DFT results

HCOO adsorbed on Mo(321) precovered with 2.4 (Cp) per nm² (1.67 nm² cell) was studied in RPBE//rev-vdW-DF2 (remark: the same calculation in rev-vdW-DF2 missed its lab check on clean surfaces; the layer has a lower arrangement that the search missed; the clean surface's cell may differ in width), where its adsorption energy relative to that on the clean surface (positive = destabilized) equals 0.61 eV.
NO adsorbed on Ru(0001) precovered with 2.5 acac per nm² (1.59 nm² cell, acac: acetylacetonate) was studied in RPBE//rev-vdW-DF2 (remark: the same calculation in rev-vdW-DF2 missed its lab check on clean surfaces; the clean surface's cell may differ in width), where its adsorption energy relative to that on the clean surface (positive = destabilized) equals 0.28 eV.